First-principles data

| Compound | Space group | Case | Method | Remark | Result |
|---|---|---|---|---|---|
| CuAl2 | #140 | Zn solute, rich limits from the elemental reference phases or the onset of spontaneous vacancy formation, neglecting secondary compound phases | DFT-r2SCAN | this method missed its lab check | equilibrium Ea for Al-vacancy-assisted diffusion from the ground-state site, Cu-rich 1.63 eV; Al-rich equilibrium activation enthalpy of diffusion via V_Al, with its most stable site as the zero of energy 2.10 eV |
| alpha-cristobalite SiO2 (101) surface bearing 4.9 F per square nanometre | - | ligand transfer F* + SiCl(CH3)3 → Cl* + SiF(CH3)3, which hands Cl to a top Si atom (originally bonded to 3 O and 1 F), A = 1.63 nm² per surface cell | HSE06-D3(BJ)//r²SCAN+rVV10 | not checked against measurements | ΔE_ads before reaction (negative if bound) -0.48 eV; energy of the separated products relative to the separated reactants 0.12 eV; reaction energy to the adsorbed products, referenced to the separated reactants, excluding desorption -0.23 eV; E_des(product) 0.35 eV |
| the third transition state in the aqueous cleavage of the Si-N bond of SiF2-NH in the ring SiF2NH(SiH2NH)2 (a cluster model of silicon nitride) by water | - | 3 further explicit waters, in pure water, associative path; at this point: 2 H transfers | B3LYP-D4/C-PCM | - | Si–N(leaving group) distance 1.783 Å; modulus of the imaginary frequency ωi 408 cm⁻¹ |
| SiC | #216 | substitutional S on the Si sublattice at an anti-phase boundary on (110), translated along the interface relative to the ideal geometry, total charge 0 | DFT-r2SCAN | - | distance between sulfur and its closest atom, for S on the site nearest the fault plane 1.808 Å; shortest bond length of S in the bulk-like region away from the fault 1.802 Å; relaxation volume Ω_rel in the bulk-like region distant from the fault 1.9 Å^3 |